Formula  Space group  Method  Cohesive energy [eV/atom]
Li7AgO4  No. 215  AFQMC  3.778